Computed values

## KO6TiZr2 [Amm2]
SevenNet-0 (machine-learned potential) results
lowest Γ-point phonon frequency excluding acoustic modes (imaginary reported as negative): -133.7 cm⁻¹

## N4TiZr3 [P4/mmm], (001) plane strained biaxially by +1.5%
PET-MAD-S 1.6 (machine-learned potential) results
lowest Γ-point phonon frequency excluding acoustic modes (imaginary reported as negative): 120.0 cm⁻¹

## CdSe2Zn [P63mc], (0001) plane strained biaxially by -1.5%
GGA-PBEsol results
lowest Γ-point phonon frequency excluding acoustic modes (imaginary reported as negative): 29.67 cm⁻¹

## In2N5Sc2Y [R3m]
SevenNet-l3i5+D3(BJ) (machine-learned potential) results
lowest Γ-point phonon frequency excluding acoustic modes (imaginary reported as negative): 81.96 cm⁻¹

## Cu2In2S3Se [C2]
PET-OMat-S (machine-learned potential) results
lowest Γ-point phonon frequency excluding acoustic modes (imaginary reported as negative): 62.26 cm⁻¹

## F6InY [P4/mmm]
PET-MAD-S 1.6 (machine-learned potential) results
lowest Γ-point phonon frequency excluding acoustic modes (imaginary reported as negative): 35.06 cm⁻¹

## ClLu4O4P [C2/m]
SevenNet-0 (machine-learned potential) results
lowest Γ-point phonon frequency excluding acoustic modes (imaginary reported as negative): -50.27 cm⁻¹

## SrPbPI [Pmm2]
PET-OMAD-S+D3(BJ) (machine-learned potential) results
lowest Γ-point phonon frequency excluding acoustic modes (imaginary reported as negative): -42.89 cm⁻¹

## HfNbSi8Ti2 [Pm]
PET-OMAD-S (machine-learned potential) results
lowest Γ-point phonon frequency excluding acoustic modes (imaginary reported as negative): 126.6 cm⁻¹

## C2MoSi [P3m1], ε = +3% along [0001], all other strain components zero
r²SCAN results
lowest Γ-point phonon frequency excluding acoustic modes (imaginary reported as negative): 165.7 cm⁻¹

## ZrS2, sheet, -1.5% uniaxial strain along a shortest lattice vector
PET-MAD-S 1.6 (machine-learned potential) results
lowest Γ-point phonon frequency excluding acoustic modes (imaginary reported as negative): 164.3 cm⁻¹

## CuPt-ordered As2GaIn
PET-OMat-S (machine-learned potential) results
lowest Γ-point phonon frequency excluding acoustic modes (imaginary reported as negative): 41.97 cm⁻¹